Computed values

At the r²SCAN level, the N–H complex (N$_{\mathrm{O}}$–H$_{\mathrm{i}}$) in α-quartz silica (P3$_2$21, trigonal) (charge 0, atom: Si with 3 O at 1.62 Å and 1 N at 1.69 Å, 1.7 Å from the defect) shows a QTAIM atomic charge of Si in the ground state of 3.20 e and a Bader charge difference Δq of Si (defective minus pristine crystal) of -0.03 e.